When YbLuRh4 (space group F-43m) is calculated with DFT (r2SCAN), the average net Bader charge per Yb atom is 1.40 e, the average net Bader charge per Lu atom is 1.63 e and the average net Bader charge per Rh atom is -0.76 e.